First-principles data

| Formula | Symmetry | Case | Theory | Result |
|---|---|---|---|---|
| rhombohedral MnZnSn₂O₆ | R3 | - | hybrid DFT (HSE06) | magnetization M 0.5 Bohr magnetons per atom |
| L10 TaIr | - | ε_[100] = +1%, uniaxial | LAK | DOS near E_F (about ±0.2 eV) 0.720 states/eV per atom; average Fermi velocity 6.260 10⁵ m/s; elastic strain energy 1.765 meV atom⁻¹; longitudinal stress in uniaxial tension (+) or compression (−) 3.317 GPa |